isolated slab with 3 metal-atom layers built from bulk P21/c Hf0.5Zr0.5O2 in the (-111) orientation, layered Hf/Zr ordering, 4 adsorbed H2O per face, 44 Å² surface cell
functional: r²SCAN+rVV10
remark: not checked against measurements
mean metal–ligand bond length of surface OH species attached to 2 metal centres: 2.18 Å
average Bader charge of surface OH bonded to 2 cations: -0.69 e
Bader charge averaged over surface H2O species that bind no cation: -0.01 e
mean surface M–(μ_1-H2O) distance: 2.33 Å
mean Bader charge qB of surface H2O ligands bound to 1 metal centre: 0.01 e